According to HSE06, In₂Al₂As₃Sb (space group #160) has a calculated Eg of 0.2 eV. According to PBEsol+DMFT, Ti2HfSb (space group P4/mmm) has a calculated Eg of 0.0 eV. At the HSE06 level, Ca₂SnSe₃ (space group #164) (cell parameters taken from Ca₂SnS₃) shows a calculated Eg of 1.7 eV. As measured, SiTe (amorphous) has an optical gap of 1.24 eV (mobility edge to mobility edge transition, pump-probe reflectivity). At the rev-vdW-DF2 level, SiTe (space group #225) shows a calculated Eg of 0.0 eV. According to HSE06, Ga₂AlAs₃ (space group #119) (under an applied pressure of 1.5 GPa) has a calculated Eg of 1.9 eV. At the r2SCANh level, RuNO₂F₆ (space group #65) (under an applied pressure of 3 GPa) shows a calculated Eg of 3.1 eV. At the HSE06 level, Sb₂Se₅ (space group #15) shows a calculated Eg of 0.0 eV. According to HSE06+D3(BJ), Sn₃S₅Se (space group #157) (-0.75% (0001) biaxial strain) has a calculated Eg of 2.1 eV.